Computed values

## C₅H₆AgNO₃ (P2₁, monoclinic)
r2SCAN+rVV10 results
minimum N–H interatomic distance: 1.02 Å
minimum C–H interatomic distance: 1.09 Å
minimum C–O interatomic distance: 1.24 Å
minimum Ag–O interatomic distance: 2.18 Å

## FeCu₆Zn₅ (Cmmm, orthorhombic)
r2SCAN meta-GGA results
mean atoms-in-molecules (AIM) charge on Fe: 0.37 e
mean atoms-in-molecules (AIM) charge on Cu: -0.20 e
mean atoms-in-molecules (AIM) charge on Zn: 0.17 e

## MgAg₈In₂ (C2/m, monoclinic)
r2SCAN meta-GGA results
minimum Ag–In interatomic distance: 2.87 Å
nearest-neighbour Ag–Ag distance: 2.89 Å
minimum Mg–Ag interatomic distance: 2.91 Å

## BaAgAu₂Ga₂ (P3̄m1, trigonal)
r2SCAN meta-GGA results
Vzz(Ba): -7.82 ×10²¹ V/m²
Ba-site field-gradient asymmetry parameter: 0.00
Ba quadrupolar coupling constant CQ (absolute value): 44.6 MHz
frequency of the uppermost Ba NQR line: 22.3 MHz
Vzz(Ag): 4.72 ×10²¹ V/m²
Ag-site field-gradient asymmetry parameter: 0.00

## Hf₂TiN₂ (Pnma, orthorhombic)
r2SCAN meta-GGA results
number of electrons in occupied 5d states per Hf atom: 2.6
DOS-weighted average of E − EF over occupied Hf 5d states: -3.22 eV
number of electrons in occupied 3d states per Ti atom: 2.7
DOS-weighted average of E − EF over occupied Ti 3d states: -2.47 eV
number of electrons in occupied 2p states per N atom: 4.1
DOS-weighted average of E − EF over occupied N 2p states: -5.46 eV

## NbVPd₂ (P4/mmm, tetragonal)
r2SCAN meta-GGA results
Nb 4d partial density of states at the Fermi level per eV per Nb atom: 0.94
V 3d partial density of states at the Fermi level per eV per V atom: 1.06
Pd 4d partial density of states at the Fermi level per eV per Pd atom: 0.33

## BiCoFeO5 (Pbam)
r2SCAN+U results
theoretical band gap with SOC: 0.00 eV

## K₂Ti₂Se₅ (C2/c, monoclinic)
r2SCAN+rVV10 shifted to the HSE06 gap results
theoretical blueshift of the absorption onset from the bandgap: 0.24 eV
direct absorption onset at α = 10 μm⁻¹: 2.09 eV
α_dir(589 nm): 11 per μm
photovoltaic efficiency limit of a 0.5 μm film from direct optical transitions: 20.5 %

## Ca₄IrZn (C2/c, monoclinic), 193Ir Mössbauer spectrum
r2SCAN meta-GGA results
Ir Mössbauer isomer shift with respect to iridium metal: 1.74 mm/s

## C₁₁H₁₂O₂S₂ (P2₁, monoclinic)
r2SCAN+rVV10 results
density-of-states mass of conduction electrons: 4.5 m_0
effective density of states at the conduction band edge at 300 K: 2.4e+20 cm⁻³
spacing of the two lowest CBs: 0.25 eV
hole effective mass mp*: 6.9 m_0
effective hole mass for density of states calculations: 13 m_0
effective DOS Nv (T = 300 K): 1.1e+21 cm⁻³

## MgNiSn₃ (C2/m, monoclinic)
r2SCAN meta-GGA results
average volume per atom: 22.2 Å³/atom

## Sr₂Au₂Sb (Immm, orthorhombic)
r2SCAN+rVV10 results
lightness (L*): 76
CIELAB a* (+ red, − green): -6
CIELAB yellow-blue coordinate b*: -2
chroma C*: 7